## hexagonal lanthanum(III) oxide (P$\bar{3}$m1), complex formed by a native oxygen interstitial and hafnium on the lanthanum site, charge +2, spin 1/2, about C1 symmetry, nucleus: Hf with 6 O at 2.05 to 2.27 Å, part of the defect, 3.2 Å from the atom with the most spin
hybrid DFT (HSE06) results
remark: the isotropic part lacks core polarization
isotropic hyperfine coupling constant of ¹⁷⁷Hf: -10.4 MHz
¹⁷⁷Hf dipolar HFC A$_{dip}$ (A∥ = A$_{iso}$ + 2A_dip): -0.38 MHz

## In-Zn-O in the amorphous phase (In:Zn at. ratio 1:5), O atom (bonded to 1 In and 3 Zn; 3.84 Å from the defect) at interstitial H (charge -1; as a hydroxyl; nearest metals Zn at 2.4 Å, Zn at 2.5 Å, Zn at 2.7 Å, Zn at 2.8 Å and Zn at 2.8 Å)
DFT (r2SCAN) results
remark: not checked against measurements; a learned potential made the glass; it may ionize in a larger cell; metals trap two of the electrons, and in HSE06 such forms are almost never as stable as charge +1; without the cell's charged background, about 0.2 eV higher per unit of positive charge; with the core hole its sign may differ
O 1s binding energy shift in the initial-state approximation, relative to the O mean in the pristine film: -0.22 eV
initial-state ΔBE(O 1s) vs. the same atom without the defect: 0.03 eV

## Zn$_{0.67}$Mg$_{0.33}$O (wurtzite), Al content 4.17% of cation sites, compensating cation vacancies 2.08% of cation sites, fully relaxed, one Zn$_{29}$Mg$_{16}$Al$_2$O$_{48}$ SQS, uniform switching through the layered hexagonal (P6_3/mmc) structure
HSE06 on r2SCAN+rVV10 geometries results
computed band gap E$_g$ (at the transition state): 3.33 eV

## amorphous In-Zn oxide (In:Zn = 1:1), metal with a share of the trapped electrons at an O vacancy holding one H (charge -1; with two electrons trapped on metals)
r2SCAN ΔSCF results
remark: not checked against measurements; a learned potential made the glass; without the cell's charged background, about 0.2 eV higher per unit of positive charge; most sites may ionize in a larger cell; most sites are probably less stable than at charge +1
average Zn 2p chemical shift at 7 zinc sites from the mean zinc binding energy in the defect-free film: 0.10 eV
Zn 2p CLS (min. of 7 Zn sites, site BE minus average Zn BE in the defect-free film): -0.30 eV
maximum ΔE$_B$(Zn 2p) over 7 Zn-occupied sites, referenced to the mean for Zn in the defect-free film: 0.55 eV

## heavily doped GaAs (F-43m) with 3.12% substitution of As by Sn ([Sn] = 6.9×10²⁰ cm⁻³), non-SOC calculation, ordered array of neutral impurities, host at its undoped r2SCAN lattice constants
DFT (r2SCAN) results
remark: not checked against measurements
number of free holes contributed by each dopant atom: 1

## galena (PbS) (Fm-3m), interstitial Pd, with the pure elements as reservoirs
rev-vdW-DF2 with HSE06 band edges results
remark: a lower state may be missing; not checked against measurements
midgap formation energy: 1.08 eV
lowest-formation-energy charge state at midgap: 0.00 e

## OH-terminated amorphous SiO$_2$ (4.1 OH nm⁻²), C atom (in a molecule with no bond to the surface; bonded to 3 H and N) of intact adsorbed MeNH2, at a coverage of 0.69/nm²
PBEsol ΔSCF on r2SCAN+rVV10 geometries results
remark: its lab check passed, but had no case like this; one small patch, and a learned potential made the glass; the surface is metastable, as it has a lower form
C 1s binding energy (referenced to the vacuum level of the adsorbate-free surface, calibrated to one measured line): 291.69 eV

## diamond cubic Si (Fd-3m), Au on Si's site next to interstitial vanadium (V, which isn't a vacancy), net spin 2 μB at charge +2 and 1 μB at charge +1
HISS results
remark: may be a broken-symmetry spin state; such values missed their lab check
ΔE$_{rel}$ at q = +2, initial geometry q = +1: 0.11 eV
Huang–Rhys factor in charge state +2, starting from the geometry of charge state +1: 4.9
energy of the effective phonon mode at charge +2, 1D configuration coordinate for the +2/+1 transition: 23 meV
ΔE$_{rel}$ at q = +1, initial geometry q = +2: 0.11 eV
Huang–Rhys factor in charge state +1, starting from the geometry of charge state +2: 4.9
energy of the effective phonon mode at charge +1, 1D configuration coordinate for the +2/+1 transition: 23 meV

## amorphous In-Ga-Zn oxide (In:Ga:Zn = 3:1:2), O atom (bonded to 1 In, 1 Ga and 2 Zn; 3.33 Å from the defect) at an O vacancy (charge 0; the missing O was bonded to 1 In and 2 Zn; nearest metals Zn at 1.7 Å, Zn at 1.8 Å, In at 1.8 Å, In at 3.2 Å and Ga at 3.5 Å)
HSE06 on r2SCAN geometries results
remark: such values missed their lab check; a learned potential made the glass; the sign means little, as η is near 1
C_Q (e²qQ/h) of ¹⁷O: 1.56 MHz

## amorphous phase of InGaZnO$_4$ (3 K/ps quench), mean spectrum of 8 random O atoms, defect-free, melt-quenched sample 5, broadened by 1 eV, energy scale aligned to the experimental peak of ZnO
r2SCAN with a full core hole results
remark: such values missed their lab check; a learned potential made the glass
O K-edge absorption onset at a cross section of 0.25 Mb: 531.94 eV
center of gravity of the O K-edge absorption from 528 to 548 eV: 538.58 eV
X-ray energy at which the O K-edge absorption has its only peak: 534.6 eV

## Se-for-N substitution at a threefold N bonded to two Ga and one Al, close to the interface between Si$_3$N$_4$ and the polar faces of Al$_{0.25}$Ga$_{0.75}$N, in the Al$_{0.25}$Ga$_{0.75}$N, 1.1 Å away from interface 2 with Si$_3$N$_4$, nitrogen face (000$\bar{1}$)
DFT (r2SCAN) results
remark: one site in one model; includes a wider rearrangement of the stack; not checked against measurements
passivation reaction energy (negative if exothermic) exchanging atoms with trigonal Se and N2 molecules (Fermi level at mid-gap of Al0.25Ga0.75N): -2.22 eV

## h-boron nitride, complex formed by hydrogen in an interstitial position and a boron antisite on the nitrogen site, at the measured lattice, charge 0, spin 1/2, about Cs symmetry, nucleus: B with 1 H at 1.24 Å and 3 B at 1.59 to 1.69 Å, part of the defect and with the most spin
r2SCAN on HSE06 geometries results
nuclear quadrupole coupling constant of ¹¹B: -3.58 MHz
net spin within the atom's Voronoi cell: 0.412 electrons

## InN(10$\bar{1}$0) surface without adsorbates, reaction Ga(CH3)3(g) → Ga(CH3)2* + CH3* (dissociative adsorption; Ga(CH3)2 goes to the N atom and CH3 to the In atom) at two top atoms that face each other across a trough (bare In and bare N), 1.61 nm² supercell
RPBE//r2SCAN+rVV10 results
remark: r2SCAN+rVV10 missed its lab check on barriers
activation barrier relative to the adsorbed state: 0.02 eV
relative energy of the transition state (zero = separated reactants): -0.38 eV
energy barrier of the reverse step: 0.43 eV

## bare Co(0001), adsorbed product of the step ZnEt* → Zn* + Et* (earlier: ZnEt2 dissociates at its bond to Et), coverage 1.19 per nm²
r2SCAN on r2SCAN+rVV10 geometries results
remark: the product may have lower forms
Φ_(surface+adsorbate): 3.62 eV

## Ga vacancy near the interface of SiO$_2$ on the polar faces of GaN, 1.2 Å into GaN from interface 2, N-face GaN (000$\bar{1}$) / SiO$_2$, 4-fold N coordination
hybrid DFT (HSE06) results
remark: one site in one model; includes a wider rearrangement of the stack; not converged with the cell's size; this method missed its lab check; includes rebonding
vertical charge transition level above the GaN VBM (charge +2 → +1): 2.83 eV
E$_{relax}$ after vertical transition (+2 → +1): 1.37 eV
vertical charge transition level above the GaN VBM (charge +1 → +2): 0.26 eV
E$_{relax}$ after vertical transition (+1 → +2): 1.21 eV
configuration coordinate displacement ΔQ for the +2/+1 transition: 10.5 amu^½ Å

## Zr(CH3O) adsorbed on Al-terminated D023-ZrAl3(110)
RPBE//rev-vdW-DF2 results
remark: the same calculation in rev-vdW-DF2 missed its lab check
formation energy relative to Zr(s), CH$_4$(g), H$_2$O(g) and H$_2$(g): -0.40 eV

## a single Nb adatom on Re(0001)
transition-state theory on RPBE with r2SCAN+rVV10's prefactor results
remark: the same calculation in r2SCAN+rVV10 missed its lab check on barriers
surface-diffusion hop rate per path, lowest-barrier direction, 25 °C: 7.8e+08 s⁻¹
surface-diffusion hop rate per path, lowest-barrier direction, 100 °C: 3.9e+09 s⁻¹
surface-diffusion hop rate per path, lowest-barrier direction, 250 °C: 2.4e+10 s⁻¹
surface-diffusion hop rate per path, lowest-barrier direction, 400 °C: 6.7e+10 s⁻¹

## titanium monocarbide (Fm$\bar{3}$m), migration of the oxygen interstitial, at the energy minimum O displaces one C atom and sits on its lattice site
PBEsol + harmonic transition-state theory on rescaled r2SCAN geometries and vibrations results
remark: not checked against measurements; a lower path may have been missed; most of the impurity would be trapped at vacancies, so a measured diffusivity would be lower
base-10 logarithm of the diffusivity D (m²/s) at 100 °C: -65.6
base-10 logarithm of the diffusivity D (m²/s) at 400 °C: -39.8
base-10 logarithm of the diffusivity D (m²/s) at 800 °C: -27.9
activation energy for diffusion from the Arrhenius slope at 400 °C: 4.29 eV
base-10 logarithm of the Arrhenius prefactor for diffusion in m²/s at 400 °C: -7.7

## alpha-gallium(III) nitride, complex formed by a gallium vacancy and magnesium on the gallium site, spin-polarized, total moment 1 μB at charge state +1 and 0 μB at charge state 0
HISS results
remark: such barriers missed their lab check, and real ones can be far lower
classical electron capture barrier at charge +1 from the configuration coordinate diagram: 1.07 eV
E$_b$ (Marcus), electron capture, q = +1: 1.09 eV
non-radiative hole-capture barrier by Marcus theory, starting from charge state 0: 0.20 eV

## AlN(0001) otherwise covered with H, reaction H2O(g) + C2H5* → OH* + C2H6(g) (exchange with a surface group; the molecule's H atom bonds to the surface group's C atom, and the rest of the molecule stays on the surface) at a surface Al atom, H on three top atoms in four, a neighbouring Al bears H, 1.00 nm² cell
r2SCAN+rVV10 results
remark: the surface rearranged as it relaxed
zero-point correction to the barrier height measured from the adsorbed reactants: -0.10 eV
zero-point energy correction to the transition-state energy relative to the separated reactants: 0.00 eV
ΔZPE of adsorption prior to reaction: 0.11 eV
ZPE(separated products) − ZPE(separated reactants): 0.10 eV

## CF$_4$ on the clean bixbyite Y$_2$O$_3$(111) surface, non-dissociative adsorption, θ = 0.52 nm⁻²
RPBE-D3//r2SCAN+rVV10 results
remark: not checked against measurements
adsorption energy, negative when adsorption is favourable: -0.14 eV

## t-HfO$_2$ (P42/nmc) co-doped on the anion sublattice with 3.12% N and 3.12% H, no applied stress or strain, modeled with a Hf$_{32}$O$_{60}$N$_2$H$_2$ cell
hybrid DFT (HSE06) results
remark: the same calculation in r2SCAN+rVV10 missed its lab check; the tetragonal cell is distorted, and is tetragonal only on average; linear only in small fields; functionals disagree widely
mean static relative permittivity at constant strain: 41.3
smallest principal value of ε$_r$^S (static): 19.1
intermediate principal component of the static permittivity tensor (clamped): 35.9
highest principal static relative permittivity at constant strain: 68.9

## alpha-aluminium oxide, copper on the aluminum site, spin-polarized, total moment 2 μB at charge state 0 and 1 μB at charge state -1
DD-r2SCAN results
remark: such values missed their lab check
FWHM at 0 K of the luminescence from electron capture by a centre of charge 0: 0.75 eV
emission FWHM at 0 K for hole capture in charge state -1: 0.70 eV

## Sn–O cleavage reaction SnF$_3$–OSi(OH)$_3$ + H$_2$O$_2$ in water (tin silicate cluster model, O–O bond unbroken), 3 extra explicit H2O, [etchant] = 1 M, incoming ligand coordinates to the metal first
ωB97M-V/SMD//B3LYP-D4 results
remark: this method missed its lab check; includes the metal's uptake of water; the metal may hold too few waters; forms with a further bridge, which can be much lower, were left out
Gibbs energy change ΔG for forming the prereaction complex from the separated reactants at 25 °C: -110.2 kJ/mol
ΔG$_{TS1}$ relative to the sum of the isolated reactants (Sn–O bond making, T = 25 °C): -67.5 kJ/mol
ΔG(INT1) at 25 °C relative to separated reactants (scissile bond intact, incoming non-water ligand coordinated to the metal): -102.0 kJ/mol
G(TS2, 2 H transfers) − G(separated reactants) at 25 °C: -85.1 kJ/mol
ΔG(IM2) relative to isolated reactants (bond unbroken, new metal-bound group other than H₂O, T = 25 °C): -93.2 kJ/mol
free energy at 25 °C of the third activated complex (cleavage of the Sn-O bond) with the separated reactants taken as zero: -49.5 kJ/mol